Calculated properties

hexagonal lanthanum(III) oxide, complex formed by lanthanum-site hafnium and the lanthanum vacancy, charge -3, spin 1/2, about C1 symmetry, nucleus: La with 7 O at 2.32 to 2.90 Å, 3.75 Å from the atom with the most spin by r²SCAN on HSE06 geometries (remark: not fully relaxed; probably depends on the cell's size; the isotropic part lacks core polarization) => isotropic part of the ¹³⁹La hyperfine tensor 36.6 MHz, lanthanum-139 axial hyperfine parameter b (with A∥ = a + 2b) 4.76 MHz